Computed values

Mg2HfPb in P4/mmm, no. 123 by MS2 → density of states within about 0.2 eV of the Fermi level 0.452 states/eV per atom, mean Fermi velocity 6.025 10⁵ m/s
Sc3CoIn2 in P4/mmm, no. 123, under 10 GPa by PBEsol+SOC → density of states within about 0.2 eV of the Fermi level 0.583 states/eV per atom, largest orbital moment on one atom, in size 0.023 μB